{"compound": "ordered Cd₀.₅Zn₀.₅Te", "space_group": "No. 31", "system": "biaxially strained by +2% in the (001) plane, cell otherwise fixed", "method": "HSE06@PBE", "calculated energy band gap [eV]": 1.48}
{"compound": "Si₂SeCTe₅", "space_group": "No. 156", "method": "rVV10", "density ρ [g/cm3]": 5.534, "mean nearest-neighbour distance [Å]": 2.756, "length of lattice vector a [Å]": 4.004, "unit cell dimension c [Å]": 16.96}
{"compound": "Lu₂ScMg₉", "space_group": "No. 164", "method": "RPBE", "volume [Å3/atom]": 24.7}
{"compound": "Pb₂SnTiO₆", "space_group": "No. 225", "system": "at a pressure of 3 GPa", "method": "DFT (r2SCAN)", "hole effective mass (harmonic mean over directions) [mₑ]": 0.559}